Computed values

* the reaction Ru(EtCp)2(g) + 14 O2(g) → Ru(s) + 14 CO2(g) + 9 H2(g): RPBE//rev-vdW-DF2 (remark: this method missed its lab check, putting depositions too far uphill) reaction energy without zero-point or thermal corrections -53.83 eV, free energy of reaction, ΔGr, at 200 °C and a partial pressure of 1 bar for each gas -59.40 eV, free energy of reaction, ΔGr, at 300 °C and a partial pressure of 1 bar for each gas -60.30 eV, free energy of reaction, ΔGr, at 400 °C and a partial pressure of 1 bar for each gas -61.24 eV
* reaction 2 AlH3(N(CH3)3)(g) + MoO2Cl2(g) → Mo(s) + 2 AlCl(g) + N(CH3)3(g) + HCN(g) + 2 CO(g) + 7 H2(g): optB88-vdW//rev-vdW-DF2 (remark: this method missed its lab check, putting depositions too far uphill) reaction energy without zero-point or thermal corrections 7.44 eV, free energy of reaction, ΔGr, at 200 °C and a partial pressure of 1 bar for each gas -0.13 eV, free energy of reaction, ΔGr, at 300 °C and a partial pressure of 1 bar for each gas -1.47 eV, free energy of reaction, ΔGr, at 400 °C and a partial pressure of 1 bar for each gas -2.81 eV